Formula  Space group  System  Method  Near-Fermi-level density of states (DOS, window half-width ≈ 0.2 eV) [states/eV per atom]
Sn₂Zr₃Ca₃C₂  P-4m2  -  PBEsol  0.505
PtNi2Si6  I4/mmm  at 4.5 GPa  PBE  0.281
orthorhombic ruthenium diboride  -  -  PBEsol  0.210
MoHfS₄  Pm  -  LAK  0.473